Simulation summary

* otherwise H-covered Si(110), band of the Si-H stretch of SiH bonded to three Si (2 modes per cell) at the reacting site after the step SiH2Cl* → SiH* + HCl(g) (at two bonded surface atoms (Si-SiH2Cl and Si-H)), 1.3 nm² cell: rev-vdW-DF2 (remark: the product may have lower forms) mean length of the stretching bonds 1.506 Å
* Q³ α-cristobalite SiO2(101) surface (4.9 SiOH nm⁻²), band of the Si-O stretch of OH bonded to Si (mixed with the motion of the slab's own bonds; the 2nd highest in wavenumber of 3 such; one mode per cell) at the reacting site after the step O-H* + Si(nPr)(OMe)3 → O-Si(nPr)(OMe)2* + MeOH, 1.6 nm² cell: PBEsol (remark: the product may have lower forms) mean length of the stretching bonds 1.629 Å
* (0001) surface of β-Si3N4 bearing 6.0 NH2 and 6.0 NH per square nanometer, band of the C-H stretch of CH bonded to two C and Hf (8 modes per cell) at the reacting site after the step N-H* + Hf(MeCp)2Me(OMe) → N-Hf(MeCp)2(OMe)* + CH4, 1.5 nm² cell: rev-vdW-DF2 (remark: the product may have lower forms) mean length of the stretching bonds 1.089 Å
* hydroxylated monoclinic HfO2(-111), with 2.3 terminal OH and 2.3 bridging OH per nm², band of the O-H stretch of hydrogen-bonded OH bonded to two Hf (the higher in wavenumber of 2 such; one mode per cell) at the reacting site before the step (O)2HfCl2* + H2O → (O)2HfCl(OH)* + HCl (earlier: HfCl4 binds at O-H and loses Cl as HCl, then the grafted group loses Cl as HCl to another O-H), 1.3 nm² cell: r²SCAN+rVV10 mean length of the stretching bonds 0.980 Å, Cartesian force constant between the bond's two atoms (along the bond) 41.6 eV/Å², hydrogen-bond length from H to O 2.06 Å
* hydroxyl-covered (0001) face of alpha-Al2O3 with 15.3 bridged OH groups/nm², band of the O-H stretch of hydrogen-bonded OH bonded to two Al (the higher in wavenumber of 2 such; one mode per cell) at the reacting site after the step O-H* + Hf(MeCp)2Me(OMe) → O-Hf(MeCp)2(OMe)* + CH4, 1.4 nm² cell: r²SCAN+rVV10 (remark: the product may have lower forms) mean length of the stretching bonds 0.964 Å, Cartesian force constant between the bond's two atoms (along the bond) 46.9 eV/Å², hydrogen-bond length from H to C 2.17 Å
* AlN(10-10), with one NH2 on each top Al and one H on each top N, band of the N-H stretch of weakly hydrogen-bonded NH bonded to three Al (one mode per cell) at the reacting site before the step N-H* + Hf(NEtMe)4 → N-Hf(NEtMe)3* + HNEtMe, 0.9 nm² cell: PBEsol mean length of the stretching bonds 1.044 Å
* (2×1)-reconstructed Ge(100) surface with each dimer capped by one OH and one H and all OH on the same side of the row, band of the C-C stretch of CH3 bonded to C (mixed with the N-C stretch of CH3 bonded to N; the higher in wavenumber of 2 such; one mode per cell) at the reacting site after the step O-H* + Hf(NEtMe)4 → O-Hf(NEtMe)3* + HNEtMe, 1.3 nm² cell: r²SCAN+rVV10 (remark: the product may have lower forms) mean length of the stretching bonds 1.515 Å, Cartesian force constant between the bond's two atoms (along the bond) 19.4 eV/Å², share of the named motion in the band 37 %
* pristine Al(111) slab, band of the antisymmetric Hf-Cl stretch of Cl bonded to Hf (2 modes per cell) at the reacting site after the step HfCl4 → HfCl3* + Cl*, 1.1 nm² cell: r²SCAN+rVV10 (remark: the product may have lower forms) mean length of the stretching bonds 2.332 Å, Cartesian force constant between the bond's two atoms (along the bond) 13.0 eV/Å²
* H-covered 4H-SiC(000-1) with bilayer steps, band of the Si-H stretch of SiH bonded to three C (one mode per cell) at the reacting site before the step SiH2(g) + H* → SiH3* (at a surface Si atom at a step's edge; with very narrow terraces), 2.6 nm² cell: rev-vdW-DF2 mean length of the stretching bonds 1.508 Å